DFT results

single-layer GeSe with the SnS-type structure, strain: -2% biaxial, structure: nonpolar, lattice: as in the polar phase; PBEsol (remark: not checked against measurements); total energy with respect to the polar structure: 11.42 meV per 4-atom cell
single-layer GeS with the SnS-type structure, at -2% biaxial strain, in a form with the polar displacement turned along the zigzag axis, on the polar form's lattice; LDA (remark: not checked against measurements); total energy with respect to the polar structure: 46.89 meV per 4-atom cell